Computed values

compound	symmetry	case	functional	E_vac − E_CBM [eV]
CuLuO3 (100)	Pnma, orthorhombic	12.2 Å film	HSE06	5.21
tetragonal YOCl	P4/nmm	(100) surface, 3.9 Å film	HSE06@PBE	1.85